Crystal, Symmetry, Case, Theory, Remark, Result
LiBaP₃O₉·3H₂O, #2, -, r2SCAN0, -, volume 11.5 A^3/atom
NaBeAsO4, I-4, -, r2SCANh, -, net magnetization 0.00 Bohr magnetons per atom
Ni₄Au₂Si₇, #115, -, DFT (r2SCAN), -, ρ 7.40 g/cm^3; energy relative to the most stable decomposition products 129 meV atom⁻¹; cohesive energy of the solid 4.68 eV atom⁻¹; D(EF) 0.24 per eV per atom
FeTiTe(110), #216, no spin, DFT (r2SCAN), -, ionisation energy 3.83 eV
Nb₂CuSi₂, #127, -, r2SCAN+rVV10, -, volume 14.6 A^3/atom
half-Heusler ZrPtSn, -, -, DFT (r2SCAN), -, compression modulus 146 GPa
Ti2TcCo, Fm-3m, -, DFT (r2SCAN), -, net magnetization 0.00 Bohr magnetons per atom
TiV₂O₆, #136, -, r2SCAN+U, -, compression modulus 254 GPa
V3Zn2N, P4132, -, DFT (r2SCAN), -, net magnetization 0.00 Bohr magnetons per atom
Al₃BC₃(202̄1), #194, -, DFT (r2SCAN), may be polar, surface energy σ 1.96 J/m²
Zr₅Ir₃(101̄2), #193, -, DFT (r2SCAN), -, work function 3.90 eV
ordered Hf₀.₅Zr₁.₅Se₃, #12, -, DFT (r2SCAN), -, volume 23.1 A^3/atom
BaNi₄O₈, #166, -, r2SCAN+U, -, net magnetization 0.00 Bohr magnetons per atom
ZrNb₃In₂C₂, #156, -, DFT (r2SCAN), -, ρ 7.91 g/cm^3; energy relative to the most stable decomposition products 13 meV atom⁻¹; cohesive energy of the solid 6.22 eV atom⁻¹; D(EF) 0.33 per eV per atom
ZrTi2H4, Fd-3m, -, DFT (r2SCAN), -, compression modulus 138 GPa
LaHf₃N₄(0001), #194, -, DFT (r2SCAN), -, surface energy σ 1.48 J/m²
Pd₆Tl₂B, #123, -, DFT (r2SCAN), -, shear modulus 28 GPa; E-modulus 80 GPa
BaNi₂Ga₅, #71, -, DFT (r2SCAN), -, compression modulus 70 GPa
K₂Mg₂Si₂O₇, #162, -, DFT (r2SCAN), -, net magnetization 0.00 Bohr magnetons per atom
Li₂Cd₂O₃, #166, -, derived from AFQMC on cohesion (with the RPA's size correction), -, electron correlation contribution to the cohesive energy 1.57 eV atom⁻¹
RbMgCl₃, #194, -, r2SCAN+U, -, volume 26.7 A^3/atom
Mn₂FeAl₃(103), #123, -, DFT (r2SCAN), -, work function 4.60 eV
SiNF, Pmn21, -, r2SCAN+rVV10, -, volume 11.2 A^3/atom
TiMnSb, #129, -, DFT (r2SCAN), -, compression modulus 87 GPa
TiRhAs(210), #62, -, DFT (r2SCAN), -, surface energy σ 1.43 J/m²
Tb₅GeSi₂, #63, -, DFT (r2SCAN), -, volume 25.1 A^3/atom
FeCoSi, #62, -, DFT (r2SCAN), -, ρ 7.17 g/cm^3; energy relative to the most stable decomposition products 128 meV atom⁻¹; cohesive energy of the solid 4.95 eV atom⁻¹; D(EF) 0.64 per eV per atom
Fe2Ga3, P-3m1, -, DFT (r2SCAN), -, shear modulus 60 GPa; E-modulus 152 GPa
Ba₃FeSbO₇, #63, -, DFT (r2SCAN), -, largest site-resolved magnetic moment 3.81 μ_B; volume magnetization μ0M 0.00 T; E(lowest non-FM order) − E(FM) -38 meV per magnetic atom
EuNiIn₄, #63, -, DFT (r2SCAN), -, heat of formation -0.43 eV atom⁻¹
fluorite-type RaF₂, -, -, hybrid DFT (HSE06), -, theoretical minimum direct band gap 8.16 eV; theoretical E_gap with SO coupling 7.62 eV
tetragonal Sr₂ZnMoO₆, -, -, DFT (r2SCAN), -, net magnetization 0.00 Bohr magnetons per atom